formula  case  theory  electron affinity [eV]
TiHf2S5Se  two-dimensional (2D) nanosheet  SCAN  5.58
Sb2Se3  two-dimensional (2D) nanosheet, +4% uniaxial strain along the shortest lattice vector  PBEsol  4.80